Formula, Symmetry, System, Method, Remark, Highest Γ-point phonon frequency [cm-1]
Ga2AlB3N2P4, "Cm, #8", +0.75% (001) biaxial strain, PET-OMAD-S (machine-learned potential), without LO-TO splitting, 891
Na2CdThTe4, P2/m, -, r2SCAN, without LO-TO splitting, 168
HfPtS4, "P-3m1, #164", -1% (0001) biaxial strain, LDA, without LO-TO splitting, 346
cubic titanium(IV) sulfide, "Fd-3m, #227", -, r2SCAN, without LO-TO splitting, 382
δ-Pd2Al3, -, -, LDA, without LO-TO splitting, 347
CoSr2I6, "C2/m, #12", -, rVV10, without LO-TO splitting, 198
Zn2Si, Fm-3m, "+2% biaxial strain in the (001) plane, other dimensions held", HSE06, without LO-TO splitting, 208
Nb5Ni, P4/mmm, -, PET-OMat-S (machine-learned potential), without LO-TO splitting, 221
CuAlSnS4, "I-4, #82", -, r2SCAN, without LO-TO splitting, 442
KLi3TiS4, "P-43m, #215", -, PET-MAD-S 1.6+D3(BJ) (machine-learned potential), without LO-TO splitting, 479
ordered Sc0.5In0.5WN3, "Pm, #6", -, HSE06, without LO-TO splitting, 1004
ordered ZnS0.4Se0.2Te0.4, "R3m, #160", -, r2SCAN, without LO-TO splitting, 327